First-principles data

With transition-state theory on HSE06-D3(BJ)//r2SCAN+rVV10, we obtain for the reaction O-H* + O-VCl3* → (O)2VCl2* + HCl (later ligand exchange; following O-H* + VCl4 → O-VCl3* + HCl; the grafted V is bonded to one O and one OH of the surface) on amorphous SiO2 with 4.1 OH per nm² (1.45 nm² cell) (remark: r2SCAN+rVV10 missed its lab check on barriers; one patch of a glass that a learned potential made) a log₁₀ of the first-order rate constant for barrier crossing at 100 °C, in s⁻¹ of 2.7, a log₁₀ of the first-order rate constant for barrier crossing at 200 °C, in s⁻¹ of 4.8, a log₁₀ of the first-order rate constant for barrier crossing at 300 °C, in s⁻¹ of 6.2 and a log₁₀ of the first-order rate constant for barrier crossing at 400 °C, in s⁻¹ of 7.1.